* Pb4SSe2Te in No. 156: GGA-PBE calculated lowest direct band-gap energy E_dir 0.953 eV
* Pb2Si3C3Sn2 in P3m1: PW91 calculated electronic band gap 0.00 eV
* 4H-Ge in No. 194, applied [1-100]–[11-20] shear of +1.8%: Tersoff (force field) softest optical mode frequency at q = 0 (negative if unstable) 74.80 cm-1
* AuAl in No. 166: GGA-PBEsol electronic density of states near the Fermi level (within about 0.2 eV) 0.347 states/eV per atom, mean Fermi velocity ⟨vF⟩ 10.42 10⁵ m/s, total-energy difference E − E_Cmmm -3.26 meV per atom